Simulation summary

[HSE06] ordered Mg2.5Zn0.5Ag2 [No. 123], (101)-oriented surface, film thickness 9.8 Å: work function Φ = 3.67 eV
[r2SCAN] Hf2NiCu3Al2 [No. 156], (11-20)-oriented surface, film thickness 4.1 Å: DOS near E_F (about ±0.2 eV) = 0.688 states/eV per atom
[MACE-MPA-0+D3(BJ) (machine-learned potential)] HgAsP [No. 160]: average volume per atom = 25.2 Å3/atom
[r2SCAN] Ta12Os3Ru [No. 139]: average volume per atom = 16.9 Å3/atom
[PBEsol] Ti6CoCu [No. 139], (100)-oriented surface, film thickness 4.2 Å: DOS near E_F (about ±0.2 eV) = 1.282 states/eV per atom
[OFR2] Nb3Fe [P4/mmm]: DOS near E_F (about ±0.4 eV) = 0.841 states/eV per atom, near-E_F spin polarization = 15.71 %
[PBEsol] NiRhF6 [No. 148], (10-10)-oriented surface, film thickness 4.3 Å: magnetic moment = 0.38 μB per atom
[HSE06] Y2ScHf3Ir6 [No. 71]: E_f = -0.99 eV per atom
[HSE06] fluorite-type PtSn2 [Fm-3m], Ni substituting for Pt, 1 in 8: DOS near E_F (about ±0.4 eV) = 0.299 states/eV per atom
[PBEsol] MgCu2SiSe3Te [No. 8]: average electron effective mass = 0.11 mₑ
[PBEsol] Ba2NiF6 [No. 164]: average volume per atom = 14.0 Å3/atom
[PET-OMat-S (machine-learned potential)] Nb6Mo5Al [No. 12], zirconium incorporated on the niobium sublattice (Zr_Nb) (next to 2 Al, 6 Mo and 6 Nb), substituted fraction x = 1/12: energy of substitution = 0.19 eV
[HSE06] corundum-type In2O3 [R-3c], (0001) surface, 9.7 Å film: theoretical E_g = 2.87 eV; vs measured: bulk In2O3 (corundum type, R-3c): band gap = 3.0 eV (approximate)
[r2SCAN] GaAl4PAs4 [Cm], Se substituting for As (site 4 of 4), 1 in 16: cell parameter a = 20.68 Å, lattice constant b = 3.995 Å, cell parameter along the c axis = 5.616 Å, average distance from the dopant site to its 4 nearest neighbors = 2.542 Å, ΔV_atom/V_atom = -0.148 %
[MS0] CuCN2 [No. 63], (100)-oriented surface, film thickness 5.9 Å (remark: doubtful: it includes the strain energy of another functional's geometry): surface energy = 0.24 J/m^2
[PBEsol] TiRh4Zn2Ga [No. 123], neutral antisite zinc on the gallium sublattice (Zn_Ga), calculated in a cell of 32 atoms: DOS near E_F (about ±0.4 eV) = 0.279 states/eV per atom
[HSE06] BaNb4O6 [No. 123]: DOS near E_F (about ±0.4 eV) = 0.164 states/eV per atom
[r2SCAN+D3(BJ)] AuGaTe2 [Ibam]: E_f = -0.27 eV per atom
[r2SCAN] HfNb2N [P4/nmm], (100) surface, 4.9 Å film: surface energy = 2.42 J/m^2
[PBEsol] HfTi2SiO8 [Cmm2], neutral Ti-on-Hf antisite, 48-atom cell, from the pure elements: defect formation enthalpy ΔH_f = 0.90 eV
[r2SCAN] Pd3ZnO6 [Cmmm], neutral Pd vacancy (4-fold site), 40-atom cell, from the pure elements: defect formation enthalpy ΔH_f = 3.93 eV
[r2SCAN+D3(BJ)] MgZnBi [No. 12], 2D sheet, 1L (remark: doubtful): work function Φ = 4.11 eV
[PBEsol] SmCsSe2 [No. 166]: cell parameter a = 4.322 Å, cell parameter along the c axis = 24.51 Å, theoretical density = 5.543 g/cm³, average nearest-neighbour interatomic distance = 3.087 Å, avg. distance from Cs to its 6 NNs = 3.574 Å
[r2SCAN+rVV10] TiMo7 [No. 166], neutral antisite molybdenum on the titanium sublattice (Mo_Ti), titanium-rich, 32 atoms/cell: defect formation enthalpy ΔH_f = 0.61 eV